First-principles data

- Ti4NiC2 (Cmcm): r²SCAN reflectance dip wavelength 570 nm, reflectance at the dip minimum 43 %
- ZrCu7Ga5 (Imm2): r²SCAN reflectance dip wavelength 500 nm, reflectance at the dip minimum 51 %
- MnCoNiGe (F-43m): r²SCAN reflectance dip wavelength 460 nm, reflectance at the dip minimum 38 %
- CoRuGaAl (F-43m): r²SCAN reflectance dip wavelength 420 nm, reflectance at the dip minimum 39 %
- inverse Heusler Fe2RhSi: r²SCAN reflectance dip wavelength 420 nm, reflectance at the dip minimum 41 %
- CaV2Al20 (Fd-3m): r²SCAN reflectance dip wavelength 610 nm, reflectance at the dip minimum 66 %
- Cu2AuAsSe4 (I-42m): r²SCAN reflectance dip wavelength 400 nm, reflectance at the dip minimum 31 %
- Ga2GePo (I-42d): r2SCAN+rVV10 reflectance dip wavelength 490 nm, reflectance at the dip minimum 40 %
- Zr3Ni2Cu4 (P-62m): r²SCAN reflectance dip wavelength 670 nm, reflectance at the dip minimum 50 %
- Y6NiTe5 (C2/m): r2SCAN+rVV10 reflectance dip wavelength 650 nm, reflectance at the dip minimum 25 %
- CaRhCu4 (F-43m): r²SCAN reflectance dip wavelength 560 nm, reflectance at the dip minimum 57 %
- Y3PdAl5 (P-62m): r²SCAN reflectance dip wavelength 400 nm, reflectance at the dip minimum 46 %
- Ru2Zn6Ge (C2/m): r²SCAN reflectance dip wavelength 400 nm, reflectance at the dip minimum 45 %
- La2MnAgN (P4/mmm): r²SCAN reflectance dip wavelength 690 nm, reflectance at the dip minimum 44 %
- SrAgSb2 (Pnma): r2SCAN+rVV10 reflectance dip wavelength 450 nm, reflectance at the dip minimum 30 %
- YbMo6S8 (R-3): r²SCAN reflectance dip wavelength 460 nm, reflectance at the dip minimum 39 %
- TaZnAl4 (Pmmm): r²SCAN reflectance dip wavelength 670 nm, reflectance at the dip minimum 60 %
- Hf4PdZn (Cmmm): r²SCAN reflectance dip wavelength 520 nm, reflectance at the dip minimum 51 %
- SrMgRh (P-62m): r²SCAN reflectance dip wavelength 540 nm, reflectance at the dip minimum 52 %
- Sc3As2 (Pnma): r²SCAN reflectance dip wavelength 630 nm, reflectance at the dip minimum 32 %
- V6Zn2C (P-62m): r²SCAN reflectance dip wavelength 510 nm, reflectance at the dip minimum 54 %
- Hf3O (P6322): r²SCAN reflectance dip wavelength 660 nm, reflectance at the dip minimum 46 %
- Zr4Rh7Ge6 (Im-3m): r²SCAN reflectance dip wavelength 390 nm, reflectance at the dip minimum 45 %
- La2RhBi4 (P-4m2): r2SCAN+rVV10 reflectance dip wavelength 450 nm, reflectance at the dip minimum 37 %
- BaPd2Zn (Pmmn): r²SCAN reflectance dip wavelength 440 nm, reflectance at the dip minimum 41 %
- LaMgPd2 (Pmmn): r²SCAN reflectance dip wavelength 480 nm, reflectance at the dip minimum 41 %
- SrZr3N4 (R-3m): r²SCAN reflectance dip wavelength 500 nm, reflectance at the dip minimum 11 %
- TiCu2Zn (F-43m): r²SCAN reflectance dip wavelength 460 nm, reflectance at the dip minimum 36 %
- HfTiP2 (P-6m2): r²SCAN reflectance dip wavelength 420 nm, reflectance at the dip minimum 41 %
- Ca2Zn3In (Cm): r²SCAN reflectance dip wavelength 720 nm, reflectance at the dip minimum 63 %
- La4IrPtAg2 (P2/m): r²SCAN reflectance dip wavelength 480 nm, reflectance at the dip minimum 35 %
- Mg4NiIr (P4/mmm): r²SCAN reflectance dip wavelength 520 nm, reflectance at the dip minimum 49 %